First-principles data

N2H4 on bare θ-TaN(0001) with an Ta outermost layer, intact molecule, surface coverage 1.12 nm^-2 by r2SCAN+rVV10 (remark: the surface is metastable, as it has a lower form; at best metastable, as a reacted form is lower in r2SCAN+rVV10) => shortest bond from adsorbate N to surface Ta 2.30 Å, largest N-N bond length change upon adsorption 0.034 Å, largest Δd(N-H) on adsorption 0.010 Å